Relaxed structures from a DFT study of these cases:
- the etch step (*Si)2(*SiF)SiF + CF3(g) → (*Si)(*SiF)SiF(CF3) + *Si• (CF3• breaking the Si-Si back bond) on Si(100)-(2×1), with one F on each dimer atom
- the etch step CF3(g) → CF3 (on the site's neighbour Si), with none of the surface's bonds parted (the first reaction of CF3• near the Si-Si back bond of (*Si)2(*SiF)SiF) on Si(100)-(2×1), with one F on each dimer atom

They can include metastable forms, forms that only their symmetry keeps from distorting, and reference structures, such as a clean host or a free molecule. Many lattices were held, and may come from another functional. Learned potentials proposed many of the starting structures, and made any amorphous part.

A slab (1 C, 11 F, 16 H and 56 Si atoms, net moment 1 μB), relaxed in r2SCAN+rVV10 with the first 32 atoms held:
84
Lattice="10.8715 0 0 0 10.8715 0 0 0 27.5" pbc="T T F"
H 0.806 0.806 6.004
H 6.24 0.804 6
H 1.912 1.912 6.004
H 7.35 1.914 6
H 3.523 3.523 6.004
H 8.957 3.522 6
H 4.63 4.63 6.004
H 10.068 4.632 6
H 0.804 6.24 6
H 6.241 6.241 6.004
H 1.914 7.35 6
H 7.348 7.348 6.004
H 3.522 8.957 6
H 8.959 8.959 6.004
H 4.632 10.068 6
H 10.066 10.066 6.004
Si 0 0 6.927
Si 5.436 0 6.927
Si 2.718 2.718 6.927
Si 8.154 2.718 6.927
Si 0 5.436 6.927
Si 5.436 5.436 6.927
Si 2.718 8.154 6.927
Si 8.154 8.154 6.927
Si 4.077 1.359 8.286
Si 9.513 1.359 8.286
Si 1.359 4.077 8.286
Si 6.795 4.077 8.286
Si 4.077 6.795 8.286
Si 9.513 6.795 8.286
Si 1.359 9.513 8.286
Si 6.795 9.513 8.286
Si 8.133 0.023 9.641
Si 5.455 2.7 9.642
Si 10.849 2.739 9.64
Si 8.171 5.416 9.642
Si 2.7 5.455 9.642
Si 0.022 8.133 9.64
Si 5.416 8.171 9.642
Si 2.739 10.849 9.64
Si 1.357 1.357 10.919
Si 4.08 4.08 10.931
Si 6.792 6.792 10.931
Si 9.514 9.514 10.92
Si 6.795 1.363 11.068
Si 9.508 4.077 11.067
Si 1.363 6.795 11.067
Si 4.077 9.509 11.067
Si 0 0 12.249
Si 2.715 2.715 12.241
Si 8.156 8.157 12.243
Si 5.436 5.436 12.269
Si 5.436 -0.001 12.452
Si 8.148 2.724 12.466
Si 10.87 5.437 12.45
Si 2.723 8.15 12.464
Si 9.568 1.303 13.72
Si 4.016 1.413 13.709
Si 1.412 4.017 13.707
Si 6.736 4.137 13.748
Si 4.136 6.738 13.744
Si 9.456 6.855 13.712
Si 6.855 9.457 13.712
Si 1.303 9.569 13.72
Si 2.215 0.504 14.918
Si 0.503 2.216 14.918
Si 4.92 3.209 14.929
Si 3.205 4.925 14.925
Si 7.664 5.948 14.938
Si 5.947 7.666 14.937
Si 10.368 8.656 14.919
Si 8.657 10.368 14.919
F 2.608 0.118 16.425
F 0.117 2.61 16.424
F 5.292 2.753 16.424
F 2.745 5.306 16.417
F 8.126 5.562 16.424
F 5.558 8.129 16.422
F 10.758 8.264 16.425
F 8.265 10.756 16.425
F 5.425 5.436 17.258
C 4.94 5.024 18.435
F 5.886 4.457 19.149
F 4.372 6.021 19.075

A slab (1 C, 11 F, 16 H and 56 Si atoms, net moment 1 μB), relaxed in r2SCAN+rVV10 with the first 32 atoms held:
84
Lattice="10.8715 0 0 0 10.8715 0 0 0 25" pbc="T T F"
H 0.806 0.806 6.004
H 6.24 0.804 6
H 1.912 1.912 6.004
H 7.35 1.914 6
H 3.523 3.523 6.004
H 8.957 3.522 6
H 4.63 4.63 6.004
H 10.068 4.632 6
H 0.804 6.24 6
H 6.241 6.241 6.004
H 1.914 7.35 6
H 7.348 7.348 6.004
H 3.522 8.957 6
H 8.959 8.959 6.004
H 4.632 10.068 6
H 10.066 10.066 6.004
Si 0 0 6.927
Si 5.436 0 6.927
Si 2.718 2.718 6.927
Si 8.154 2.718 6.927
Si 0 5.436 6.927
Si 5.436 5.436 6.927
Si 2.718 8.154 6.927
Si 8.154 8.154 6.927
Si 4.077 1.359 8.286
Si 9.513 1.359 8.286
Si 1.359 4.077 8.286
Si 6.795 4.077 8.286
Si 4.077 6.795 8.286
Si 9.513 6.795 8.286
Si 1.359 9.513 8.286
Si 6.795 9.513 8.286
Si 8.133 0.019 9.636
Si 5.452 2.709 9.64
Si 10.853 2.739 9.635
Si 8.163 5.42 9.64
Si 2.7 5.464 9.645
Si 0.04 8.133 9.643
Si 5.408 8.171 9.645
Si 2.739 10.831 9.643
Si 1.357 1.345 10.908
Si 4.074 4.095 10.943
Si 6.777 6.798 10.944
Si 9.526 9.515 10.909
Si 6.778 1.355 11.051
Si 9.517 4.093 11.051
Si 1.398 6.819 11.09
Si 4.052 9.472 11.09
Si 10.86 0.012 12.247
Si 2.724 2.69 12.222
Si 8.182 8.147 12.224
Si 5.431 5.44 12.293
Si 8.141 2.731 12.408
Si 0.022 5.46 12.427
Si 5.412 10.849 12.426
Si 2.723 8.148 12.58
Si 1.422 4.015 13.645
Si 6.856 9.45 13.647
Si 9.538 1.334 13.678
Si 4.004 1.373 13.703
Si 6.751 4.123 13.715
Si 9.498 6.869 13.707
Si 1.256 9.617 13.773
Si 3.982 6.888 14.247
Si 2.148 0.593 14.939
Si 0.446 2.283 14.87
Si 4.99 3.124 14.896
Si 7.745 5.886 14.901
Si 10.281 8.726 14.941
Si 8.589 10.426 14.871
Si 3.226 4.732 14.961
Si 6.133 7.648 14.963
C 3.214 7.644 15.933
F 1.874 7.432 16.011
F 3.403 8.985 16.025
F 0.036 2.713 16.357
F 5.394 2.717 16.391
F 8.15 5.483 16.396
F 8.159 10.836 16.358
F 2.47 0.417 16.496
F 2.728 4.749 16.486
F 6.104 8.149 16.487
F 10.458 8.41 16.499
F 3.753 7.104 17.03

A slab (1 C, 11 F, 16 H and 56 Si atoms, net moment 1 μB), relaxed in r2SCAN+rVV10 with the first 32 atoms held:
84
Lattice="10.8715 0 0 0 10.8715 0 0 0 25" pbc="T T F"
H 0.806 0.806 6.004
H 6.24 0.804 6
H 1.912 1.912 6.004
H 7.35 1.914 6
H 3.523 3.523 6.004
H 8.957 3.522 6
H 4.63 4.63 6.004
H 10.068 4.632 6
H 0.804 6.24 6
H 6.241 6.241 6.004
H 1.914 7.35 6
H 7.348 7.348 6.004
H 3.522 8.957 6
H 8.959 8.959 6.004
H 4.632 10.068 6
H 10.066 10.066 6.004
Si 0 0 6.927
Si 5.436 0 6.927
Si 2.718 2.718 6.927
Si 8.154 2.718 6.927
Si 0 5.436 6.927
Si 5.436 5.436 6.927
Si 2.718 8.154 6.927
Si 8.154 8.154 6.927
Si 4.077 1.359 8.286
Si 9.513 1.359 8.286
Si 1.359 4.077 8.286
Si 6.795 4.077 8.286
Si 4.077 6.795 8.286
Si 9.513 6.795 8.286
Si 1.359 9.513 8.286
Si 6.795 9.513 8.286
Si 8.134 0.02 9.641
Si 5.455 2.699 9.642
Si 10.852 2.738 9.641
Si 8.172 5.416 9.642
Si 2.698 5.455 9.642
Si 0.021 8.134 9.641
Si 5.416 8.173 9.642
Si 2.738 10.851 9.641
Si 1.359 1.359 10.926
Si 4.077 4.078 10.93
Si 6.793 6.795 10.93
Si 9.513 9.512 10.926
Si 6.795 1.361 11.067
Si 9.511 4.076 11.067
Si 1.361 6.795 11.068
Si 4.076 9.511 11.068
Si 10.87 0.001 12.251
Si 2.718 2.716 12.252
Si 5.432 5.44 12.26
Si 8.156 8.153 12.252
Si 5.436 0.001 12.456
Si 8.153 2.719 12.461
Si 0 5.436 12.457
Si 2.718 8.153 12.463
Si 9.569 1.303 13.723
Si 4.021 1.414 13.724
Si 1.414 4.018 13.718
Si 6.738 4.134 13.726
Si 4.13 6.741 13.739
Si 9.458 6.85 13.725
Si 6.854 9.459 13.718
Si 1.301 9.571 13.721
Si 2.213 0.503 14.925
Si 0.502 2.215 14.925
Si 4.934 3.219 14.927
Si 3.217 4.924 14.925
Si 7.652 5.939 14.928
Si 5.947 7.656 14.924
Si 10.369 8.658 14.925
Si 8.657 10.369 14.926
F 2.6 0.109 16.43
F 0.113 2.606 16.43
F 5.32 2.833 16.434
F 2.812 5.287 16.435
F 8.036 5.552 16.435
F 5.585 8.065 16.433
F 10.763 8.272 16.431
F 8.266 10.759 16.431
C 3.173 7.713 18.069
F 1.936 7.409 18.418
F 3.478 8.951 18.413
F 4.038 6.851 18.573

A slab (1 C, 11 F, 16 H and 56 Si atoms, net moment 1 μB), relaxed in r2SCAN+rVV10 with the first 32 atoms held:
84
Lattice="10.8715 0 0 0 10.8715 0 0 0 27.5" pbc="T T F"
H 0.806 0.806 6.004
H 6.24 0.804 6
H 1.912 1.912 6.004
H 7.35 1.914 6
H 3.523 3.523 6.004
H 8.958 3.522 6
H 4.63 4.63 6.004
H 10.068 4.632 6
H 0.804 6.24 6
H 6.241 6.241 6.004
H 7.348 7.348 6.004
H 1.914 7.35 6
H 3.522 8.958 6
H 8.959 8.959 6.004
H 4.632 10.068 6
H 10.066 10.066 6.004
Si 0 0 6.927
Si 5.436 0 6.927
Si 2.718 2.718 6.927
Si 8.154 2.718 6.927
Si 0 5.436 6.927
Si 5.436 5.436 6.927
Si 2.718 8.154 6.927
Si 8.154 8.154 6.927
Si 4.077 1.359 8.286
Si 9.513 1.359 8.286
Si 1.359 4.077 8.286
Si 6.795 4.077 8.286
Si 4.077 6.795 8.286
Si 9.513 6.795 8.286
Si 1.359 9.513 8.286
Si 6.795 9.513 8.286
Si 8.134 0.022 9.643
Si 5.458 2.702 9.636
Si 10.85 2.74 9.642
Si 8.169 5.421 9.642
Si 2.697 5.458 9.641
Si 0.022 8.135 9.638
Si 5.419 8.168 9.645
Si 2.742 10.843 9.641
Si 1.36 1.356 10.916
Si 4.089 4.088 10.92
Si 6.793 6.793 10.94
Si 9.518 9.512 10.922
Si 6.794 1.369 11.064
Si 9.508 4.08 11.066
Si 1.353 6.793 11.067
Si 4.073 9.496 11.074
Si 0.004 0.002 12.248
Si 2.735 2.721 12.228
Si 5.428 5.438 12.273
Si 8.168 8.152 12.25
Si 5.434 0 12.442
Si 8.145 2.733 12.465
Si 10.866 5.444 12.466
Si 2.702 8.141 12.478
Si 9.579 1.318 13.707
Si 3.991 1.391 13.697
Si 1.407 3.984 13.657
Si 6.721 4.136 13.748
Si 4.131 6.738 13.745
Si 9.446 6.847 13.744
Si 6.872 9.481 13.691
Si 1.284 9.563 13.733
Si 2.199 0.495 14.929
Si 0.511 2.226 14.929
Si 5.951 7.707 14.915
Si 10.351 8.662 14.941
Si 8.66 10.389 14.919
Si 4.956 3.106 14.954
Si 7.628 5.956 14.954
Si 3.693 5.106 15.409
F 0.956 5.6 15.968
F 2.615 0.118 16.429
F 0.07 2.612 16.417
F 5.472 2.553 16.367
F 5.554 8.214 16.38
F 8.256 10.784 16.417
F 4.822 5.524 16.521
F 8.035 5.574 16.453
F 10.73 8.317 16.458
C 2.164 5.437 16.589
F 2.39 6.581 17.259
F 2.008 4.454 17.492

A slab (1 C, 11 F, 16 H and 56 Si atoms, net moment 1 μB), relaxed in r2SCAN+rVV10 with the first 32 atoms held:
84
Lattice="10.8715 0 0 0 10.8715 0 0 0 27.5" pbc="T T F"
H 0.806 0.806 6.004
H 6.24 0.804 6
H 1.912 1.912 6.004
H 7.35 1.914 6
H 3.523 3.523 6.004
H 8.957 3.522 6
H 4.63 4.63 6.004
H 10.068 4.632 6
H 0.804 6.24 6
H 6.241 6.241 6.004
H 1.914 7.35 6
H 7.348 7.348 6.004
H 3.522 8.957 6
H 8.959 8.959 6.004
H 4.632 10.068 6
H 10.066 10.066 6.004
Si 0 0 6.927
Si 5.436 0 6.927
Si 2.718 2.718 6.927
Si 8.154 2.718 6.927
Si 0 5.436 6.927
Si 5.436 5.436 6.927
Si 2.718 8.154 6.927
Si 8.154 8.154 6.927
Si 4.077 1.359 8.286
Si 9.513 1.359 8.286
Si 1.359 4.077 8.286
Si 6.795 4.077 8.286
Si 4.077 6.795 8.286
Si 9.513 6.795 8.286
Si 1.359 9.513 8.286
Si 6.795 9.513 8.286
Si 8.133 0.026 9.64
Si 5.459 2.705 9.639
Si 10.851 2.737 9.642
Si 8.157 5.422 9.64
Si 2.703 5.457 9.641
Si 0.03 8.136 9.639
Si 5.415 8.171 9.648
Si 2.744 10.833 9.642
Si 1.366 1.349 10.91
Si 4.097 4.096 10.927
Si 6.781 6.792 10.946
Si 9.527 9.525 10.912
Si 6.794 1.371 11.067
Si 9.494 4.078 11.053
Si 1.373 6.801 11.068
Si 4.074 9.493 11.091
Si 2.741 2.715 12.21
Si 8.168 8.167 12.222
Si 0.007 0.009 12.253
Si 5.425 5.442 12.305
Si 10.854 5.452 12.418
Si 5.43 0.015 12.452
Si 8.146 2.731 12.472
Si 2.722 8.128 12.515
Si 1.34 3.945 13.574
Si 9.572 1.311 13.723
Si 4.004 1.43 13.713
Si 9.463 6.869 13.694
Si 6.88 9.484 13.675
Si 1.3 9.578 13.733
Si 6.739 4.148 13.766
Si 4.149 6.72 13.828
Si 2.207 0.517 14.927
Si 0.505 2.232 14.92
Si 7.692 5.965 14.937
Si 6.002 7.711 14.92
Si 10.366 8.662 14.923
Si 8.66 10.376 14.919
Si 4.968 3.155 14.99
Si 3.582 5.084 15.468
F 2.042 5.032 15.968
F 2.615 0.137 16.43
F 5.492 2.559 16.384
F 0.119 2.663 16.41
F 8.209 5.591 16.403
F 5.653 8.247 16.387
F 10.75 8.26 16.426
F 8.25 10.757 16.419
C 4.304 5.515 17.224
F 5.663 5.589 17.233
F 3.832 6.663 17.736
F 3.966 4.528 18.081

A slab (1 C, 11 F, 16 H and 56 Si atoms, net moment 1 μB), relaxed in r2SCAN+rVV10 with the first 32 atoms held:
84
Lattice="10.8715 0 0 0 10.8715 0 0 0 25" pbc="T T F"
H 0.806 0.806 6.004
H 6.24 0.804 6
H 1.912 1.912 6.004
H 7.35 1.914 6
H 3.523 3.523 6.004
H 8.957 3.522 6
H 4.63 4.63 6.004
H 10.068 4.632 6
H 0.804 6.24 6
H 6.241 6.241 6.004
H 1.914 7.35 6
H 7.348 7.348 6.004
H 3.522 8.957 6
H 8.959 8.959 6.004
H 4.632 10.068 6
H 10.066 10.066 6.004
Si 0 0 6.927
Si 5.436 0 6.927
Si 2.718 2.718 6.927
Si 8.154 2.718 6.927
Si 0 5.436 6.927
Si 5.436 5.436 6.927
Si 2.718 8.154 6.927
Si 8.154 8.154 6.927
Si 4.077 1.359 8.286
Si 9.513 1.359 8.286
Si 1.359 4.077 8.286
Si 6.795 4.077 8.286
Si 4.077 6.795 8.286
Si 9.513 6.795 8.286
Si 1.359 9.513 8.286
Si 6.795 9.513 8.286
Si 8.135 0.019 9.641
Si 5.455 2.699 9.641
Si 10.852 2.737 9.641
Si 8.173 5.417 9.641
Si 2.698 5.457 9.642
Si 0.021 8.134 9.642
Si 5.415 8.174 9.642
Si 2.737 10.851 9.642
Si 1.359 1.357 10.928
Si 4.077 4.078 10.927
Si 6.794 6.795 10.927
Si 9.514 9.513 10.929
Si 6.793 1.359 11.065
Si 9.513 4.078 11.064
Si 1.363 6.8 11.069
Si 4.072 9.509 11.069
Si 2.718 2.718 12.251
Si 5.433 5.439 12.256
Si 8.153 8.154 12.252
Si 0.004 10.868 12.259
Si 8.153 2.719 12.452
Si 0.001 5.439 12.454
Si 2.717 8.154 12.474
Si 5.432 10.87 12.454
Si 9.566 1.306 13.717
Si 4.019 1.413 13.72
Si 1.414 4.023 13.717
Si 6.74 4.132 13.718
Si 4.134 6.737 13.737
Si 9.458 6.852 13.721
Si 6.848 9.457 13.718
Si 1.301 9.57 13.743
Si 2.209 0.517 14.929
Si 0.496 2.222 14.919
Si 4.938 3.214 14.92
Si 3.224 4.919 14.923
Si 7.656 5.933 14.921
Si 5.95 7.647 14.925
Si 10.353 8.663 14.93
Si 8.648 10.376 14.919
F 2.591 0.178 16.449
F 0.108 2.613 16.425
F 5.325 2.829 16.427
F 2.837 5.267 16.442
F 8.043 5.545 16.428
F 5.599 8.035 16.443
F 2.71 8.151 16.397
F 8.259 10.766 16.426
F 10.691 8.282 16.45
C 2.963 7.899 17.691
F 1.893 7.426 18.289
F 3.426 8.971 18.291
